Computed values

an O vacancy near the interface of orthorhombic Hf0.5Zr0.5O2(100) on amorphous Al2O3 (2.1 Å into the orthorhombic Hf0.5Zr0.5O2 from interface 2, at a site bonded to 1 Hf + 2 Zr) was studied in HSE (remark: one site in one model; a metastable level; this method missed its lab check; includes rebonding), where its vertical level above valence band of orthorhombic Hf0.5Zr0.5O2 (charge -2 to -1) equals 4.15 eV, its relaxation energy after the vertical transition (charge -2 to -1) equals 0.90 eV and its mass-weighted displacement ΔQ between the charge states (-1/-2) equals 5.4 amu^½ Å.